crystal	space group	system	functional	remark	result
α-cristobalite SiO2(101) with 4.9 single silanols per nm²	-	C atom (in C7H11NZr; bonded to 3 H and N; one of 2 alike) of the adsorbed product of the step O-Zr(C5H5)(NMe2)2* + H → O-Zr(C5H5)(NMe2)* + HNMe2 (earlier: ZrCp(NMe2)3 binds at O-H and loses NMe2 as HNMe2), coverage 0.61 per nm²	r2SCAN ΔSCF on r2SCAN+rVV10 geometries	not checked against measurements; the product may have lower forms	C 1s core-level shift relative to C bonded to 3 H and N in gas-phase ZrCp(NMe2)3 -0.39 eV; initial-state part of the C 1s shift (relative to C bonded to 3 H and N in gaseous ZrCp(NMe2)3) 0.25 eV
β-Si$_{3}$N$_{4}$ (0001) surface without adsorbates	-	C atom (in C5H7O2; bonded to O and 2 C, and to N of the surface; one of 2 alike) of reacted acetylacetone (enol) (split into C5H7O2 (on N and Si) and H (on N)), at a coverage of 0.67/nm²	HSE06 ΔSCF on r2SCAN+rVV10 geometries	not checked against measurements; the surface is metastable, as it has a lower form; other products may be lower	core-electron binding-energy shift of C 1s relative to C bonded to O and 2 C in Hacac vapour, C–O 1.25 Å, C–C 1.43 to 1.50 Å 0.20 eV
diamond (carbon)	-	point defect Ni$_{\mathrm{C}}$, charge +2, atom: C with 3 C at 1.50 Å and 1 Ni at 1.77 Å, 1.8 Å from the defect	HSE06 ΔSCF on r2SCAN geometries	such values missed their lab check; one k-point can split like atoms by about 0.3 eV; less sure, as charge may have moved towards the hole	C 1s core-level shift relative to the perfect crystal 1.40 eV
Ru(0001) surface with a 1/4 ML p(2×2) oxygen adlayer in hcp hollow sites	-	C atom (bonded to H and 2 C, and to Ru of the surface; one of 2 alike) of intact adsorbed Pt(MeCp)Me3, at a coverage of 0.99/nm²	RPBE ΔSCF on r2SCAN+rVV10 geometries	not checked against measurements; partly dissociated, with a bond stretched by over 18%	core-level C 1s binding-energy shift (relative to C bonded to H, 2 C and Pt in gaseous Pt(MeCp)Me3, a mean over 2 such atoms, after adding the adsorbate-free surface's work function) -1.59 eV
hydroxylated α-Al$_{2}$O$_{3}$(0001) surface with 15.3 bridging OH groups per nm²	-	C atom (bonded to 3 H and N; one of 6 alike) of intact adsorbed Ta(NtBu)(NMe2)3, at a coverage of 0.73/nm²	HSE06 ΔSCF on r2SCAN+rVV10 geometries	not checked against measurements	core-level C 1s binding-energy shift (relative to C bonded to 3 H and N in gaseous Ta(NtBu)(NMe2)3, a mean over 6 such atoms) -1.22 eV
nitrided SiO2 on the polar faces of 4H-SiC	-	C atom (bonded to 4 Si at 1.88 to 1.98 Å; 2.3 Å from the defect's centre; 1.2 Å into the 4H-SiC from the interface at the Si face (0001) of 4H-SiC) at interstitial H (charge -1; 2.5 Å into the 4H-SiC from the interface at the Si face (0001) of 4H-SiC) in a stack	PBEsol ΔSCF on HSE06 geometries	atoms' shifts narrowly missed their lab check; one small model of the interface	C 1s binding energy shift with respect to the same atom without the defect -0.59 eV; initial-state part of the defect-induced C 1s BE shift (same atom, with vs. without the defect) -0.57 eV; final-state term of ΔE$_{B}$(C 1s) relative to the same atom in the defect-free model -0.02 eV
hydroxylated wurtzite ZnO(10$\bar{1}$0) bearing terminal OH, bridging OH and H$_{2}$O at 3.0, 3.0 and 3.0 per nm² respectively	-	C atom (in C5H7O2; bonded to H and 2 C) of reacted acetylacetone (enol) (split into C5H7O2 (on Zn) and H (on O)), at a coverage of 0.75/nm²	r2SCAN ΔSCF on r2SCAN+rVV10 geometries	not checked against measurements; other products may be lower	ΔE$_{B}$(C 1s) relative to gas-phase acacH (C bonded to H and 2 C) -1.23 eV; initial-state part of the C 1s shift (relative to C bonded to H and 2 C in gaseous Hacac) 0.02 eV; final-state (screening) part of the C 1s shift (relative to C bonded to H and 2 C in gaseous Hacac) -1.25 eV
clean W(110)	-	C atom (bonded to 3 H and C; C-C 1.53 Å; one of 2 alike) of intact adsorbed AlEt3, at a coverage of 0.88/nm²	r2SCAN ΔSCF on r2SCAN+rVV10 geometries	not checked against measurements; at best metastable, as a reacted form is lower	core-level C 1s binding-energy shift (relative to C bonded to 3 H and C in gaseous AlEt3, after adding the adsorbate-free surface's work function) -0.80 eV; initial-state part of the C 1s shift (relative to C bonded to 3 H and C in gaseous AlEt3, after adding the adsorbate-free surface's work function) 1.24 eV; final-state (screening) part of the C 1s shift (relative to C bonded to 3 H and C in gaseous AlEt3, after adding the adsorbate-free surface's work function) -2.04 eV
chlorine-passivated Si$_{0.5}$Ge$_{0.5}$(100)-2×1 surface (one Cl on each dimer atom)	-	C atom (in C4H10AlO; bonded to 3 H and Al) of reacted AlMe2(OiPr) (split into C4H10AlClO (with Cl from the slab, with no bond to the surface) and CH3 (on Ge)), at a coverage of 0.82/nm²	HSE06 ΔSCF on r2SCAN+rVV10 geometries	not checked against measurements; one random arrangement of the alloy; other products may be lower	C 1s core-level shift (CLS) referenced to C coordinated by 3 H and Al in the free Al(CH3)2(OiPr) molecule -0.46 eV
surface-hydroxylated m-HfO$_{2}$(001) (7.6 OH_br/nm²)	-	C atom (in C7H12HfNO; bonded to 3 H and N; one of 2 alike) of the adsorbed product of the step O-Hf(C5H5)(NMe2)2* + H2O → O-Hf(C5H5)(NMe2)(OH)* + HNMe2 (earlier: HfCp(NMe2)3 binds at O-H and loses NMe2 as HNMe2), at a coverage of 0.95/nm²	r2SCAN ΔSCF on r2SCAN+rVV10 geometries	not checked against measurements; the product may have lower forms	C 1s CLS (reference: C bonded to 3 H and 1 N in CpHf(NMe2)3 gas) -0.38 eV; initial-state shift ΔE$_{init}$(C 1s) relative to C bonded to 3 H and N in a free CpHf(NMe2)3 molecule 0.63 eV; final-state contribution to the C 1s core-level shift relative to C bonded to 3 H and N in gas-phase HfCp(NMe2)3 -1.01 eV
clean, distorted cubic TaN(100) surface	-	C atom (bonded to O and 2 C, and to Ta of the surface) of intact adsorbed acetone, at a coverage of 0.65/nm²	RPBE ΔSCF on r2SCAN+rVV10 geometries	not checked against measurements; the thin slab distorts; the surface is metastable, as it has a lower form; the slab is probably too thin, so it may be 0.4 eV off	core-level C 1s binding-energy shift (relative to C bonded to O and 2 C in gaseous acetone, after adding the adsorbate-free surface's work function) -5.31 eV
β-Ga$_{2}$O$_{3}$ (010) surface without adsorbates	-	C atom (in CH3; bonded to 3 H, and to Ga of the surface) of reacted AlMe3 (split into C2H6Al (on Ga and O) and CH3 (on Ga)), at a coverage of 0.73/nm²	PBEsol ΔSCF on r2SCAN+rVV10 geometries	not checked against measurements; the surface is metastable, as it has a lower form; other products may be lower	C 1s binding energy shift relative to C bonded to 3 H and Al in gas-phase trimethylaluminum -0.18 eV
4H-SiC	P63mc	Si on C's site next to interstitial F, 4H polytype, charge +3, on the C site with 4 Si at 1.89 Å, atom: C with 5 Si at 1.89 to 2.06 Å, 4.4 Å from the defect	HSE06 ΔSCF on r2SCAN geometries	such values missed their lab check	C 1s BE shift referenced to the same crystallographic site in the pristine host 2.13 eV; C 1s core-level binding energy shift relative to the average over C sites in the perfect crystal 2.16 eV
clean Cu(111)	-	C atom (in CO; bonded to O, and to 3 Cu of the surface) of reacted Fe(CO)5 (split into C4FeO4 (on Cu) and CO (on Cu)), at a coverage of 1.14/nm²	RPBE ΔSCF on r2SCAN+rVV10 geometries	not checked against measurements; other products may be lower	core-level C 1s binding-energy shift (relative to C bonded to O and Fe in gaseous Fe(CO)5, a mean over 5 such atoms, after adding the adsorbate-free surface's work function) -3.45 eV
clean Mo(110)	-	C atom (bonded to H and 2 C, and to Mo of the surface; C-C 1.47 Å, C-surface Mo 2.25 Å; one of 2 alike) of intact adsorbed (benzene)(1,3-cyclohexadiene)ruthenium, at a coverage of 0.89/nm²	r2SCAN ΔSCF on r2SCAN+rVV10 geometries	not checked against measurements; partly dissociated, with a bond stretched by over 18%	core-level C 1s binding-energy shift (relative to C bonded to H, 2 C and Ru in gaseous Ru(C6H6)(chd), a mean over 6 such atoms, after adding the adsorbate-free surface's work function) -1.93 eV; initial-state part of the C 1s shift (relative to C bonded to H, 2 C and Ru in gaseous Ru(C6H6)(chd), a mean over 6 such atoms, after adding the adsorbate-free surface's work function) 0.51 eV; final-state (screening) part of the C 1s shift (relative to C bonded to H, 2 C and Ru in gaseous Ru(C6H6)(chd), a mean over 6 such atoms, after adding the adsorbate-free surface's work function) -2.44 eV
monoclinic ZrO2	P21/c	C on O's site next to C on O's site, charge 0, on the O site with 4 Zr at 2.15 to 2.27 Å and the O site with 3 Zr at 2.05 to 2.16 Å, atom: C with 1 C at 1.37 Å and 4 Zr at 2.16 to 2.52 Å, part of the defect	HSE06 ΔSCF on r2SCAN geometries	such values missed their lab check	C 1s BE shift referenced to the C_i defect with charge +4 -9.74 eV